formula & space group & case & theory & remark & result \\
\hline
Y5AgS4 & C2/m & - & PBEsol & - & density of states within about 0.4 eV of the Fermi level 0.481 states/eV per atom \\
ZrPtPd$_2$ & P4/mmm, #123 & $\mathrm{Hf_{Zr}}$ defect, on 1 of 8 sublattice sites & OFR2 & doubtful: the average over energy may be far from the value at the Fermi level itself, and can even change the other way & density of states within about 0.4 eV of the Fermi level 0.484 states/eV per atom \\
W$_3$Mo$_2$Ge$_2$Si$_8$ & C2/m, #12 & - & r2SCAN+SOC & - & density of states within about 0.4 eV of the Fermi level 0.116 states/eV per atom \\
Zr$_5$Ga$_2$Sb & Fmmm, #69 & $\mathrm{Ge_{Sb}}$ defect, on 1 of 4 sublattice sites & LDA & - & density of states within about 0.4 eV of the Fermi level 1.159 states/eV per atom \\
In3GaN2As2 & Amm2 & neutral N-on-As antisite, 32-atom cell & PBEsol & - & density of states within about 0.4 eV of the Fermi level 0.165 states/eV per atom \\
Y$_2$Sc$_4$Sn$_3$O$_2$ & I4/mmm, #139 & - & HISS & - & density of states within about 0.4 eV of the Fermi level 0.422 states/eV per atom \\
Ba2In7Al & C222 & Pb substituting for In (site 1 of 5), 1 in 21 & PBEsol & - & density of states within about 0.4 eV of the Fermi level 0.323 states/eV per atom \\
Ti3Se4 & P63/m & - & rev-vdW-DF2 & doubtful: the average over energy may be far from the value at the Fermi level itself, and can even change the other way & density of states within about 0.4 eV of the Fermi level 0.625 states/eV per atom \\
Sc3Fe4Ge2Si2 & Immm & - & AM05+U+SOC & not the ground state & density of states within about 0.4 eV of the Fermi level 0.917 states/eV per atom; largest spin moment on one atom 1.522 μB; largest orbital moment on one atom, in size 0.062 μB \\
Ba2IrAgN & P4/mmm & - & r2SCAN & - & density of states within about 0.4 eV of the Fermi level 0.376 states/eV per atom \\
SrIr$_5$Zn$_7$ & C2, #5 & $\mathrm{Ir_{Zn}}$ (q = 0) defect (next to 4 Ir and 6 Zn), 26-atom host supercell & PBEsol & - & density of states within about 0.4 eV of the Fermi level 0.731 states/eV per atom \\
Ti3Mn8Al & P3m1 & neutral Mn vacancy (site 1 of 4), 36-atom cell & r2SCAN & doubtful: the cells may be in different spin or electronic states, so their differences needn't come from the stated change & density of states within about 0.4 eV of the Fermi level 0.878 states/eV per atom; net spin moment of the cell 13.29 μB \\
Ta$_7$Ir$_6$ & R$\bar{3}$m, #166 & $\mathrm{W_{Ta}}$ defect (15-fold site), on 1 of 28 sublattice sites & PBEsol & - & density of states within about 0.4 eV of the Fermi level 0.798 states/eV per atom \\
Mg14YMn & P-6m2 & - & HSE03 & - & density of states within about 0.4 eV of the Fermi level 0.437 states/eV per atom; spin polarisation near the Fermi level -4.46 %; largest spin moment on one atom 4.634 μB \\
PdCr$_2$Te$_4$ & I4$_1$/amd, #141 & $\mathrm{v_{Cr}}$ (q = 0) defect, 28-atom host supercell & HSE06 & - & density of states within about 0.4 eV of the Fermi level 0.408 states/eV per atom; spin polarisation near the Fermi level -16.07 %; net spin moment of the cell 19.67 μB; largest spin moment on one atom 3.454 μB \\
Sr$_5$Si$_2$As & I4/mcm, #140 & $\mathrm{As_{i}}$ (q = 0) defect, 32-atom host supercell & PBEsol & doubtful: it relaxed to a cell whose proportions differ from the given one's by over 8% & density of states within about 0.4 eV of the Fermi level 0.367 states/eV per atom \\